Computed values

HISS gives rhombohedral MgBiO₃ in R-3, rhombohedral (+1% isotropic strain within the (10-10) plane) a volume of 13.3 Å³/atom.
DFT (r2SCAN) predicts that rhombohedral Mg₂Hg₃SeTe₄ in R3m, rhombohedral has a lowest optical phonon at the zone centre (negative if imaginary) of 15.68 cm⁻¹.
DFT (r2SCAN) predicts that orthorhombic BeHgMnTe₃ in Imm2, orthorhombic (remark: not the ground state) has a mean electron mass of 0.25 m_e.
DFT-LDA gives CsLiZnSe2 in I-4m2 a bulk modulus of 35 GPa.
MS-B86bl gives tetragonal Mg₄InSn in P4/mmm, tetragonal a density of states within about 0.2 eV of the Fermi level of 0.311 states/eV per atom.
DFT (PBEsol) predicts that NaBaNb2O6 in P4/mmm has an energy of formation of -2.78 eV/atom.
DFT-LDA gives Ga2Se2Te in R-3m an elastic constant C33 of 35.82 GPa, an elastic constant C44 of 10.30 GPa and a Poisson's ratio (Hill average) of 0.309.
AM05 predicts that orthorhombic Pb₂SnS₃ in Immm, orthorhombic (+1.5% isotropic strain within the (010) plane) has a volume of 26.4 Å³/atom.
SCAN+rVV10 predicts that Sn3Te2I2 in C2/m has a hole mass (harmonic mean over directions) of 0.125 m_e.
DFT (PBEsol) predicts that tetragonal Ti₄Zr in I4/m, tetragonal has a lowest optical phonon at the zone centre (negative if imaginary) of 123.0 cm⁻¹, a resistivity from phonons at 300 K (in the basal plane) of 72.39 μΩ cm, a resistivity from phonons at 300 K (along c) of 81.98 μΩ cm, an electron-phonon coupling constant λ of 0.859 and an electrons' mean free path at 300 K of 1.535 nm.
DFT (r2SCAN) gives trigonal Ag₂AsGaO₄ in P-3m1, trigonal (lattice fixed to that of Ag₂InGaO₄) a lowest optical phonon at the zone centre (negative if imaginary) of -200.2 cm⁻¹.
PET-MAD-S 1.6 (machine-learned potential) predicts that InAl3PSb3 in R3m has a lowest optical phonon at the zone centre (negative if imaginary) of 37.89 cm⁻¹.